chalcopyrite N2SnZn (I-42d, No. 122), Al-for-Sn substitution (Al(Sn)), atomic chemical potentials pinned by the products of host decomposition by r2SCAN with HSE06 band edges => defect formation energy at the valence band maximum (q = 0) 1.99 eV, defect formation energy at the valence band maximum (q = -1) 2.04 eV
PbZrO3 (Amm2), Pb migration by the vacancy mechanism, charge: 2, path: the easiest by HSE06 on a learned potential's paths => E_mig 2.86 eV
(001)-oriented orthorhombic Au2BaSiTe4 surface (I222, No. 23), outermost layer AuTe2, subsurface BaSi by r2SCAN+rVV10 => surface energy per unit area 0.37 J/m2
rhombohedral AgO3Ta (R-3c, No. 167), W-for-Ta substitution (W(Ta)) by HSE => (0/+1) thermodynamic transition level above the valence band edge 2.85 eV, (0/+1) thermodynamic transition level below the conduction band edge 0.52 eV, (-1/0) thermodynamic transition level above the valence band edge 3.06 eV, (-1/0) thermodynamic transition level below the conduction band edge 0.31 eV, (-2/-1) thermodynamic transition level above the valence band edge 3.20 eV, (-2/-1) thermodynamic transition level below the conduction band edge 0.18 eV
CHf2In MAX phase, isolated Cu impurity by r²SCAN (remark: it replaces In; with a chemical potential of -0.94 eV for the replaced atom) => enthalpy of dissolution of the solute from its elemental form 0.80 eV
(110)-oriented Bi-II surface, outermost layer Bi, subsurface Bi by r2SCAN+rVV10 => work function 4.13 eV; vs lab value: Bi (rhombohedral, R-3m): work function 4.34 eV
CaAs2O6 (P-31m), (0001) surface, ending in half a plane of Ca over 3 O by r²SCAN => occupied surface-state level above the bulk VBM 0.27 eV, empty surface state depth below EC 0.32 eV, tensile surface stress τ averaged over in-plane directions -1.4 N/m
LiCaYBr6 (P-31c), Br vacancy by r2SCAN+rVV10 with HSE06 band edges => 0–0 transition energy for hole capture starting from charge state 0 4.05 eV, Franck–Condon relaxation energy on hole trapping by the 0 charge state 1.20 eV, ⟨ħω⟩ (h⁺ capture, initial q = 0) 20 meV, Huang–Rhys factor (lower bound) for hole capture in the 0 charge state 59.3, classical hole capture barrier (q = 0) 1.68 eV, vertical emission energy for radiative hole capture by the 0 state 2.84 eV